Simulation summary

crystal  symmetry  case  method  remark  result
Zr$_{2}$HfTaGe$_{4}$  Pmmm  -0.5% biaxial strain in the (010) plane  DFT-PBE  -  longest Zr–X distance (X = first-shell neighbor) 2.729 angstrom; ε$_{⊥}$ (normal to the (010) plane) 0.391 %
Hf$_{3}$ZrO$_{8}$  Amm2  -2% uniaxial strain along [001]  DFT (r2SCAN)  -  longest Zr–X distance (X = first-shell neighbor) 2.079 angstrom; average transverse strain 0.217 %
ZrTi$_{2}$O$_{6}$  C2  +1.5% biaxial strain in the (100) plane  DFT-PBEsol  -  longest Zr–X distance (X = first-shell neighbor) 1.956 angstrom
HfZr$_{7}$N$_{8}$  C2/m  -2.25% biaxial strain in the (001) plane  DFT-PBEsol  -  longest Zr–X distance (X = first-shell neighbor) 2.280 angstrom; ε$_{⊥}$ (normal to the (001) plane) 1.900 %
Hf$_{3}$ZrS$_{6}$Se$_{2}$  Pm  +4.5% biaxial strain in the (001) plane  PBE+D3(BJ)  -  longest Zr–X distance (X = first-shell neighbor) 2.720 angstrom; ε$_{⊥}$ (normal to the (001) plane) -2.043 %
ZrMo5N6  C2/m  +2% biaxial strain in the (010) plane  DFT-PBEsol  -  longest Zr–X distance (X = first-shell neighbor) 2.266 angstrom; ε$_{⊥}$ (normal to the (010) plane) -1.346 %
HfZr$_{2}$TiO$_{8}$  Cmmm  -2% biaxial strain in the (001) plane  DFT-PBE  -  longest Zr–X distance (X = first-shell neighbor) 2.097 angstrom; ε$_{⊥}$ (normal to the (001) plane) 1.362 %
monoclinic ZrO$_{2}$  -  +1% uniaxial strain along [001]  DFT-PBEsol  -  longest Zr–X distance (X = first-shell neighbor) 2.263 angstrom; average transverse strain -0.218 %
HfZrTi$_{2}$O$_{8}$  Pm  +2% uniaxial strain along [001]  DFT-PBEsol  -  longest Zr–X distance (X = first-shell neighbor) 2.132 angstrom; average transverse strain -0.843 %
HfZr$_{3}$O$_{8}$  P$\bar{4}$2m  +1% biaxial strain in the (001) plane  DFT-PBEsol  doubtful: the result may have an error that comes from the set-up or the analysis  longest Zr–X distance (X = first-shell neighbor) 2.348 angstrom
ZrPt$_{3}$Si$_{3}$Ge  Pm  -2% biaxial strain in the (001) plane  DFT-PBEsol  -  longest Zr–X distance (X = first-shell neighbor) 3.329 angstrom; ε$_{⊥}$ (normal to the (001) plane) 2.796 %
HfZrTiN$_{3}$  Imm2  -1.5% biaxial strain in the (001) plane  DFT-PBEsol  -  longest Zr–X distance (X = first-shell neighbor) 2.287 angstrom; ε$_{⊥}$ (normal to the (001) plane) 1.124 %